First-principles data

Calculations on ZnCd2MgO4 (P3m1) with MACE-MPA-0 (machine-learned potential) yield a GH of 28.46 GPa, a VRH-averaged elastic modulus E of 77.90 GPa, a second-order elastic constant C11 of 133.1 GPa, a second-order elastic constant C12 of 73.77 GPa, a second-order elastic constant C13 of 76.28 GPa and a second-order elastic constant C33 of 180.0 GPa.
With PET-OMAD-S+D3(BJ) (machine-learned potential), we obtain for Zn2Cd4S3Se3 (P3m1) a GH of 18.35 GPa, a VRH-averaged elastic modulus E of 50.17 GPa, a second-order elastic constant C11 of 84.98 GPa, a second-order elastic constant C12 of 51.69 GPa, a second-order elastic constant C13 of 45.73 GPa and a second-order elastic constant C33 of 112.6 GPa.
Calculations on L12 PtNi3 (Pm-3m) with MACE-MPA-0 (machine-learned potential) yield a GH of 92.86 GPa, a VRH-averaged elastic modulus E of 243.2 GPa, a second-order elastic constant C11 of 292.3 GPa, a second-order elastic constant C12 of 172.9 GPa and a second-order elastic constant C44 of 124.9 GPa.
Measurements on BAs (cubic, F-43m) find a Young's modulus of 388 GPa (single crystal). Measurements on BAs (zincblende, F-43m) find a shear modulus of 128 GPa (single crystal, averaged). With rev-vdW-DF2, we obtain for BAs (P63/mmc) (remark: doubtful) a GH of 41.85 GPa, a VRH-averaged elastic modulus E of 102.4 GPa, a second-order elastic constant C11 of 341.1 GPa, a second-order elastic constant C12 of 96.32 GPa, a second-order elastic constant C13 of -0.27 GPa and a second-order elastic constant C33 of 26.58 GPa.
Calculations on Hg2PCl (R3m) with SevenNet-l3i5 (machine-learned potential) yield a GH of 6.76 GPa, a VRH-averaged elastic modulus E of 18.34 GPa, a second-order elastic constant C11 of 56.01 GPa, a second-order elastic constant C12 of 30.41 GPa, a second-order elastic constant C13 of 9.06 GPa and a second-order elastic constant C33 of 19.41 GPa.
With PBEsol, we obtain for Ge2Si (Imm2) a GH of 53.83 GPa and a VRH-averaged elastic modulus E of 131.2 GPa.
With PET-OMat-S (machine-learned potential), we obtain for Y2ScAlN4 (R-3m) a GH of 97.60 GPa, a VRH-averaged elastic modulus E of 246.3 GPa, a second-order elastic constant C11 of 309.5 GPa, a second-order elastic constant C12 of 121.3 GPa, a second-order elastic constant C13 of 80.92 GPa and a second-order elastic constant C33 of 366.4 GPa.
Calculations on Zr2PbBaO6 (P4/mmm) with PET-OMat-S+D3(BJ) (machine-learned potential) yield a GH of 85.18 GPa, a VRH-averaged elastic modulus E of 216.6 GPa, a second-order elastic constant C11 of 297.7 GPa, a second-order elastic constant C12 of 89.99 GPa, a second-order elastic constant C13 of 85.65 GPa and a second-order elastic constant C33 of 304.1 GPa.
Calculations on CdSrNa2Sb2 (Pmc2_1) with PET-MAD-S 1.6 (machine-learned potential) yield a GH of 15.59 GPa, a VRH-averaged elastic modulus E of 39.89 GPa, a Poisson's ratio (Voigt–Reuss–Hill average) of 0.279, an aggregate compressional wave velocity VP of 3.323 km/s, a transverse sound velocity vt of the polycrystalline aggregate of 1.839 km/s and a Debye temperature from elastic constants of 197.7 K.
With PET-OMAD-S (machine-learned potential), we obtain for AlGaO3 (R3c) a GH of 120.8 GPa, a VRH-averaged elastic modulus E of 307.3 GPa, a second-order elastic constant C11 of 414.6 GPa, a second-order elastic constant C12 of 162.0 GPa, a second-order elastic constant C13 of 120.9 GPa and a second-order elastic constant C33 of 384.8 GPa.
Calculations on Ta3Sn (Pm-3n) with PET-OMAD-S (machine-learned potential) yield a GH of 61.16 GPa, a VRH-averaged elastic modulus E of 164.7 GPa, a second-order elastic constant C11 of 319.6 GPa, a second-order elastic constant C12 of 109.0 GPa and a second-order elastic constant C44 of 41.81 GPa.
Calculations on SrSi2 (P4332) with PBE yield a GH of 31.43 GPa, a VRH-averaged elastic modulus E of 80.30 GPa, a second-order elastic constant C11 of 83.34 GPa, a second-order elastic constant C12 of 48.50 GPa, a second-order elastic constant C44 of 46.64 GPa and a Poisson's ratio (Voigt–Reuss–Hill average) of 0.277.